Calculated properties

| compound | case | theory | remark | result |
|---|---|---|---|---|
| unsupported (101) nanosheet comprising 8 cationic layers of orthorhombic Pca21-HfO2 | polar axis along c, 1×2 cell, F⁻ adsorption on the positive face and F-for-O substitution on the negative face, 3 of each per 73 Å² cell | r2SCAN+rVV10 | not checked against measurements | interlayer relaxation between cation layers 1 and 2 relative to the bulk (numbered from the positive polar surface) -8.8 %; interlayer relaxation between cation layers 2 and 3 relative to the bulk (numbered from the positive polar surface) 2.1 %; interlayer relaxation between cation layers 3 and 4 relative to the bulk (numbered from the positive polar surface) -3.8 %; interlayer relaxation between cation layers 4 and 5 relative to the bulk (numbered from the positive polar surface) 1.8 %; interlayer relaxation between cation layers 5 and 6 relative to the bulk (numbered from the positive polar surface) -1.7 %; interlayer relaxation between cation layers 6 and 7 relative to the bulk (numbered from the positive polar surface) 1.9 % |
| a free-standing (010) film of 6 cation layers cut from monoclinic (P21/c) ZrO2 | at +1.5% biaxial strain, bare | r2SCAN+rVV10 | this method missed its lab check | percentage change from bulk in the separation of cation layers 1 and 2 (labelled from the surface inwards, mean of upper and lower faces) -7.9 %; percentage change from bulk in the separation of cation layers 2 and 3 (labelled from the surface inwards, mean of upper and lower faces) 2.3 %; percentage change from bulk in the separation of cation layers 3 and 4 (labelled from the surface inwards, mean of upper and lower faces) -0.6 % |
| unsupported (111) nanosheet comprising 5 cationic layers of orthorhombic Pca21-Hf0.5Zr0.5O2 | polar c axis, layer-by-layer Hf/Zr ordering, 1 adsorbed HCl per face per 45 Å² surface unit cell | r2SCAN+rVV10 | not checked against measurements | interlayer relaxation between cation layers 1 and 2 relative to the bulk (numbered from the positive polar surface) -1.4 %; interlayer relaxation between cation layers 2 and 3 relative to the bulk (numbered from the positive polar surface) 0.9 %; interlayer relaxation between cation layers 3 and 4 relative to the bulk (numbered from the positive polar surface) 0.9 %; interlayer relaxation between cation layers 4 and 5 relative to the bulk (numbered from the positive polar surface) 0.3 % |